DFT results

Compound	Symmetry	System	Method	Remark	Result
V2W5Mo5	C2/m	-	r2SCAN	-	net magnetic moment 0.0 μB per atom
Cu3Ag	P4/nmm	F in an interstitial position	r2SCAN	for that concentration alone, with the framework broken	binding energy of one added F atom 1.18 eV